Calculated properties

formula	symmetry	case	theory	remark	average interlayer distance d [Å]
Zr3S2Se3Te	Cm	-	HSE06+D3	-	6.405
HfSbS₄	C2/m	-	r2SCAN+D3(BJ)	-	5.882
HfZrTa₂Se₈	C2/m	-	r2SCAN+D3(BJ)	-	6.223
ScGe₂Sb₃Te₈	Cm	-	r2SCAN+rVV10	-	13.84
Zr₄Se₃Te₅	Pm	-	r2SCAN+D3(BJ)	-	6.574
PbCdSn2S4	Pm	-	r2SCAN+rVV10	-	11.29
GaS	C2/m	-	r2SCAN+D3(BJ)	-	6.779
Sn2SSe3	Cm	-	HSE06+D3	-	6.291
HfZrSeTe₃	Cm	-	r2SCAN+D3(BJ)	-	6.671
GeBiSbTe₄	Pm	-	r2SCAN+rVV10	-	14.12
Zr₂Pt₃Se₁₀	C2/m	-	r2SCAN+D3(BJ)	-	5.971
SnSSe	P2/m	-	HSE06+D3	-	6.282
Mo2ReSSe5	Cm	-	r2SCAN+D3(BJ)	-	6.430
HfTaSe₂Te₂	P2/m	-	r2SCAN+D3(BJ)	-	6.603
V₂Sn₂S₅Se₃	Cm	-	r2SCAN+D3(BJ)	-	5.874
Pt5Se7Te3	Cm	-	r2SCAN+D3(BJ)	-	5.147
Mo2Se3Te	Pm	-	r2SCAN+D3(BJ)	-	6.623
PdZrMoSe₆	Cm	-	r2SCAN+D3(BJ)	-	6.057
BiSbTe₃	P2₁/m	-	r2SCAN+D3(BJ)	-	10.42
Pt₂S₃Se	P2₁/m	-	HSE06+D3	-	5.249
MoReS4	Pc	-	r2SCAN+D3(BJ)	-	6.119
Hf₂TaTe₆	C2/m	-	r2SCAN+D3(BJ)	-	6.971
InGa₃Te₂Se₂	Cm	-	HSE06+D3	-	8.489
Nb₂WS₆	C2/m	-	r2SCAN+D3(BJ)	-	6.032
Ta₂Te₃	P2₁/m	-	r2SCAN+D3(BJ)	-	7.064
AuPS₂	Pm	-	HSE06+D3	-	5.160
AgCuS₆	C2/m	-	r2SCAN+D3(BJ)	-	7.009
PbMnBr₄	P2/m	-	HSE06+D3	-	6.389
HfSTe	P2/m	-	r2SCAN+D3(BJ)	-	6.514
PdNb₂S₃Se₃	Cm	-	r2SCAN+D3(BJ)	-	6.028
NaTaOCl₄	C2/m	sheet, 2-layer slab	HSE06+D3	doubtful: the cells may differ in a second way, such as a distortion that only some of them made, so their differences needn't come from the stated change	5.904
ZrTaSn₂Se₈	P2/m	-	r2SCAN+D3(BJ)	-	6.172